First-principles data

When Cs2TeI6 (space group Fm-3m) is calculated with GLLB-SC, the computed lowest direct bandgap is 2.679 eV.